cubic zinc sulfide, sulfur divacancy (V_{S}–V_{S}) by hybrid DFT (HSE06) → metastable donor level (0/1+) above Ev 1.19 eV, metastable donor level (0/1+) below Ec 2.18 eV, metastable acceptor level (1-/0) above Ev 2.92 eV, metastable acceptor level (1-/0) below Ec 0.45 eV, metastable double acceptor level (2-/1-) above Ev 2.83 eV, metastable double acceptor level (2-/1-) below Ec 0.54 eV
CsCl-type OsAl, (1 0 0) slab, Os termination above Al and, on the other side, Al termination above Os by DFT (r2SCAN) → γ_avg 2.92 J m-2, tensile surface stress averaged over both faces and all in-plane directions -0.3 N/m
AgMg2GaTe4 [I-42m], (001) surface, ending in half a plane of Mg over 2 Te, from the bulk band edges by hybrid DFT (HSE06) → conduction band minimum below the vacuum level 4.47 eV
β-silicon nitride [P6₃/m], B–Mg defect pair (B_{Si}–Mg_{Si}) by hybrid DFT (HSE06) (remark: the host may rearrange around B_Si–Mg_Si(+1)) → total magnetic moment in charge state +1 2 μB
SrY₂Si₃O₁₀ [P1̄], Sr antisite on the Y site, 2i position, fractional coordinates 0.36, 0.75, 0.99 by r²SCAN with HSE06 band edges (remark: further charges may be stable) → ZPL energy for electron capture by the 0 charge state 5.27 eV, E_rel (e⁻ capture at q = 0) 1.43 eV, average vibrational quantum for electron capture by a centre of charge 0 70 meV, lower bound on the Huang–Rhys factor S for electron capture in charge state 0 20.3, classical energy barrier to non-radiative electron capture by the defect in charge state 0 2.57 eV, photoluminescence peak energy for radiative recombination of a conduction-band electron with the defect in charge state 0 3.84 eV
KZn₄P₃ [R3̄m], Ni atom occupying a Zn lattice site, 6c lattice site at (0, 0, 0.2) in reduced coordinates by r²SCAN with HSE06 band edges → emission FWHM at 300 K for hole capture in charge state -2 0.31 eV
GaRhF6 [R-3], (10-14) surface, ending in 2 F over GaRhF2 by DFT (r2SCAN) → position of filled surface states above the valence band edge 0.64 eV, unoccupied surface-state position below the conduction band edge 0.50 eV, tensile surface stress τ averaged over in-plane directions 0.3 N/m
BaMnC [P4/nmm] by r²SCAN+rVV10 → volume 20.4 Å³/atom
half-Heusler ScPdSb, (1 0 0) slab, Pd termination above ScSb by DFT (r2SCAN) → E_vac − EF 3.49 eV
BiCo₂BP₂O₁₀ [P2₁/m], (0 1 1) slab, O termination above O, O and P, from the bulk band edges by r²SCAN+U → IP 8.46 eV
TiGe₂ (titanium digermanide) [P6₂22], (101̄0) slab, a half-occupied layer of Ti termination above 2 Ge by DFT (r2SCAN) → specific surface energy 1.44 J m-2
Ca₂Pd₃Ge [R3̄m], (011̄2) slab, a half-occupied layer of PdGe termination above Ca by DFT (r2SCAN) → outward relaxation of surface Ge atoms relative to the slab center -0.25 angstrom, outward relaxation of surface Pd atoms relative to the slab center -0.16 angstrom